First-principles data

According to rev-vdW-DF2, the reaction Rh(CH2CHCH2)3* + O* → Rh(CH2CHCH2)2* + CH2CHCH2O* on Rh(111) precovered with 5.7 CO per nm² (lateral cell area: 1.57 nm²) (remark: this method puts whole depositions too far uphill) has an energy of reaction with all species adsorbed separately of -1.44 eV. According to HSE06-D3(BJ)//r²SCAN+rVV10, the reaction [CHO2]* + Ru(tmm)(CO)3 → [CHO2]Ru(tmm)(CO)2* + CO (Ru(tmm)(CO)3 = tricarbonyl(trimethylenemethane)ruthenium) at a full inhibitor layer of HCOOH (bound by HCOOH + OH* → CHO2* + H2O; 1.4 per nm²) on methylated amorphous SiO2 (a model of SiOCH), with 2.8 Si-CH3 and 1.4 OH per nm² (1.45 nm² cell) (remark: not checked against measurements; one patch of a glass that a learned potential made; the slab may have a lower form) has an E(adsorbed products) − E(separated reactants) of 0.98 eV and an E(separated products) − E(separated reactants) of 1.06 eV. According to RPBE//rev-vdW-DF2, the formation of acac* and Si(CH₃)₂* from Si(CH₃)₂(OC(CH₃)(CHC(CH₃)(O)))* on the (110) surface of molybdenum (acac: acetylacetonate) (remark: not checked against measurements) has an energy of reaction with all species adsorbed separately of -0.49 eV. According to optB88-vdW//r²SCAN+rVV10, the reaction [C4H9S]* + MoO2Cl2 → Cl* + [C4H9S]MoO2Cl* at a full inhibitor layer of butanethiol (bound by BuSH → C4H9S* + ½ H2; 5.7 per nm²), less one molecule per cell, on bare Ru(0001) (1.57 nm² cell) (remark: not checked against measurements; the separated products may be too high) has an E(separated products) − E(separated reactants) of 1.19 eV.